{"formula": "O2Te", "sg": "Fdd2", "xc": "DFT-HSE06", "lattice parameter b [Å]": 10.34, "lattice constant c [Å]": 4.556, "calculated density [g/cm^3]": 5.452, "nearest-neighbor distance averaged over all atoms [Å]": 1.871, "experiment": "O2Te (tetragonal 422, P41212): density = 5990 kg/m³, or 5.99 g/cm³"}
{"formula": "Cd2InKSe4", "sg": "I-42m", "xc": "DFT-PBEsol", "remark": "doubtful: it relaxed to a cell whose proportions differ from the given one's by over 8%", "calculated energy band gap [eV]": 0.7}